{"formula": "indium telluride (In2Te3)", "sg": "I4_1/amd", "xc": "PBE+D3(BJ)", "DOS at the Fermi level [states/eV per atom]": 0.474, "energy relative to the R-3m phase [meV atom⁻¹]": 96.68}